DFT results

According to r2SCAN meta-GGA, Pca2₁ HfO2 with 6.25% Mg on cation sites, compensated by vacancies on 3.12% of O sites (coherent with the (111) plane of the polar phase at 0% biaxial strain, in its own most stable orientation, one SQS supercell (Hf30Mg2O62)) (remark: not checked against measurements) has an energy relative to the polar Pca21 film of 0.0 meV per formula unit.
According to r2SCAN+rVV10, Sn-substituted Pbca ZrO2 (antipolar orthorhombic), Sn/(all cations) = 6.25% (coherent with the (001) plane of the polar phase at +2% biaxial strain, in its own most stable orientation, one SQS supercell (Zr30Sn2O64)) (remark: not checked against measurements) has an energy relative to the polar Pca21 film of -11.4 meV per formula unit.
At the r2SCAN meta-GGA level, ZrO2, orthorhombic Pbca, antipolar, V_O site fraction 1.56%, uncompensated (pseudomorphic to the polar phase's (111) plane biaxially strained by +2%, adopting its own minimum-energy orientation, Zr32O63 cell) (remark: not checked against measurements) shows an energy relative to the polar Pca21 film of 0.6 meV per formula unit.
According to DFT-LDA, monoclinic (P21/c) HfO2 with Be on 3.12% of the cation sites and compensating vacancies on 1.56% of the O sites (clamped to the polar phase's (111) plane at 0% biaxial strain, in its own lowest orientation, one quasi-random Hf31BeO63 cell) (remark: not checked against measurements; the monoclinic phase is strongly distorted) has an energy relative to the polar Pca21 film of 40.4 meV per formula unit.
According to HSE06 on r2SCAN+rVV10 geometries, Sc-doped tetragonal (P42/nmc) Hf0.5Zr0.5O2 with Sc on 12.5% of cation sites and compensating vacancies on 3.12% of O sites (coherent with the (001) plane of the polar phase at 0% biaxial strain, in its own most stable orientation, one SQS supercell (Hf14Zr14Sc4O62)) (remark: the same calculation in r2SCAN+rVV10 missed its lab check) has an energy relative to the polar Pca21 film of 15.7 meV per formula unit.
At the r2SCAN meta-GGA level, P21/c HfO2 with 6.25% of the cations replaced by In, charge-balanced by O vacancies at 1.56% site concentration (coherent with the (001) plane of the polar phase at -2% biaxial strain, in its own most stable orientation, one SQS supercell (Hf30In2O63)) (remark: not checked against measurements) shows an energy relative to the polar Pca21 film of -50.3 meV per formula unit.
At the HSE06 on r2SCAN+rVV10 geometries level, antipolar Pbca-Hf0.5Zr0.5O2 with 6.25% of the host cations replaced by barium and 3.12% of the oxygen sites left vacant to compensate (coherent with the (001) plane of the polar phase at 0% biaxial strain, in its own most stable orientation, one SQS supercell (Hf15Zr15Ba2O62)) (remark: not checked against measurements) shows an energy relative to the polar Pca21 film of -21.2 meV per formula unit.
At the DFT (PBEsol) level, antipolar orthorhombic (Pbca) ZrO2 with Zn on 3.12% of the cation sites and compensating vacancies on 1.56% of the O sites (clamped to the polar phase's (111) plane at 0% biaxial strain, in its own lowest orientation, one quasi-random Zr31ZnO63 cell) (remark: not checked against measurements) shows an energy relative to the polar Pca21 film of -5.2 meV per formula unit.
At the r2SCAN+rVV10 level, La-doped tetragonal (P42/nmc) HfO2 with La on 6.25% of cation sites and compensating vacancies on 1.56% of O sites (coherent with the (001) plane of the polar phase at -3% biaxial strain, in its own most stable orientation, one SQS supercell (Hf30La2O63)) (remark: this method missed its lab check; the tetragonal cell is distorted, and is tetragonal only on average) shows an energy relative to the polar Pca21 film of 33.1 meV per formula unit.
At the DFT (PBEsol) level, Pca2₁ Hf0.5Zr0.5O2 with 3.12% Sr on cation sites, compensated by vacancies on 1.56% of O sites (coherent with the (001) plane of the polar phase at 0% biaxial strain, in its own most stable orientation, one SQS supercell (Zr16Hf15SrO63)) (remark: not checked against measurements) shows an energy relative to the polar Pca21 film of 0.0 meV per formula unit.
According to r2SCAN meta-GGA, Sn-substituted Hf0.5Zr0.5O2 (monoclinic, P21/c) with a Sn cation fraction of 6.25% (coherent with the (001) plane of the polar phase at 0% biaxial strain, in its own most stable orientation, one SQS supercell (Hf15Zr15Sn2O64)) (remark: not checked against measurements) has an energy relative to the polar Pca21 film of -41.2 meV per formula unit.
At the DFT (PBEsol) level, antipolar Pbca-Hf0.5Zr0.5O2 with 12.5% of the host cations replaced by lanthanum and 3.12% of the oxygen sites left vacant to compensate (coherent with the (001) plane of the polar phase at +2% biaxial strain, in its own most stable orientation, one SQS supercell (Hf14Zr14La4O62)) (remark: not checked against measurements; the polar phase is strongly distorted) shows an energy relative to the polar Pca21 film of -7.7 meV per formula unit.
According to r2SCAN meta-GGA, antipolar Pbca-ZrO2 with 3.12% of the host cations replaced by beryllium and 1.56% of the oxygen sites left vacant to compensate (coherent with the (001) plane of the polar phase at 0% biaxial strain, in its own most stable orientation, one SQS supercell (Zr31BeO63)) (remark: not checked against measurements) has an energy relative to the polar Pca21 film of -6.5 meV per formula unit.
At the DFT (PBEsol) level, Pca2₁ Hf0.5Zr0.5O2 with 12.5% Y on cation sites, compensated by vacancies on 3.12% of O sites (coherent with the (111) plane of the polar phase at 0% biaxial strain, in its own most stable orientation, one SQS supercell (Hf14Zr14Y4O62)) (remark: not checked against measurements) shows an energy relative to the polar Pca21 film of 0.0 meV per formula unit.